Ta(N(CH3)2)(NH3) adsorbed on N-terminated ε-TaN(10-11) was studied in optB88-vdW//rev-vdW-DF2 (remark: the same calculation in rev-vdW-DF2 missed its lab check), where its formation energy (against Ta(s), CH4(g), NH3(g) and H2(g)) equals -0.29 eV.